Computed values

Task: estimate the HSE03 result for Pb2SiGeO6 (Cm) (remark: doubtful: it includes the strain energy of another functional's geometry).
Answer: mixing energy relative to PbGeO3 and PbSiO3 in the Cm structure 74.82 meV per atom